Computed values

| Formula | Symmetry | Method | Result |
|---|---|---|---|
| Sr3Pd2Ag4 | C2/m | r²SCAN | resistivity–mean free path product along the worst axis 31.3 ×10⁻¹⁶ Ω m² |
| rhombohedral HfW2Mn9 | R-3m | r²SCAN | resistivity–mean free path product along the worst axis 50.3 ×10⁻¹⁶ Ω m² |
| monoclinic Ca3AgBi3 | C2/m | r2SCAN+rVV10 | resistivity–mean free path product along the worst axis 335 ×10⁻¹⁶ Ω m² |
| monoclinic Y2PtGa | P21/m | r²SCAN | resistivity–mean free path product along the worst axis 25.4 ×10⁻¹⁶ Ω m² |
| Ba3Pd9Sn2 | Immm | r²SCAN | resistivity–mean free path product along the worst axis 102 ×10⁻¹⁶ Ω m² |
| orthorhombic Y3Sc2Mg2 | Cmmm | r²SCAN | resistivity–mean free path product along the worst axis 87.6 ×10⁻¹⁶ Ω m² |
| orthorhombic Ti2Ta2Zn | Fmmm | r²SCAN | resistivity–mean free path product along the worst axis 27.1 ×10⁻¹⁶ Ω m² |
| Ca4RhAg | C2/c | r²SCAN | resistivity–mean free path product along the worst axis 31.2 ×10⁻¹⁶ Ω m² |
| orthorhombic BaAgAl2 | Cmcm | r²SCAN | resistivity–mean free path product along the worst axis 25.9 ×10⁻¹⁶ Ω m² |
| orthorhombic titanium tritelluride | Cmcm | r2SCAN+rVV10 | resistivity–mean free path product along the worst axis 531 ×10⁻¹⁶ Ω m² |
| tetragonal Ni6GeTe2 | I4mm | r²SCAN | resistivity–mean free path product along the worst axis 43.1 ×10⁻¹⁶ Ω m²; degree of transport spin polarisation 18 % |
| tetragonal Nd2MgCu2 | P4/mbm | r²SCAN | resistivity–mean free path product along the worst axis 16.6 ×10⁻¹⁶ Ω m² |
| hexagonal MgAgGa | P-62m | r²SCAN | resistivity–mean free path product along the worst axis 17.4 ×10⁻¹⁶ Ω m² |
| Hf3MnAl3Si2 | P-62m | r²SCAN | resistivity–mean free path product along the worst axis 45.6 ×10⁻¹⁶ Ω m² |
| tetragonal TlCu2Se2 | I4/mmm | r²SCAN | resistivity–mean free path product along the worst axis 64.8 ×10⁻¹⁶ Ω m² |
| rhombohedral NiIr2Pd | R-3m | r²SCAN | resistivity–mean free path product along the worst axis 5.82 ×10⁻¹⁶ Ω m²; degree of transport spin polarisation 3 % |